First-principles data

crystal & space group & case & theory & remark & surface energy γ [J m⁻²] \\
\hline
monoclinic LaYO3(010) surface & P21/m & 7.6 Å slab & DFT (LDA) & doubtful: it includes the strain energy of another functional's geometry & 1.31 \\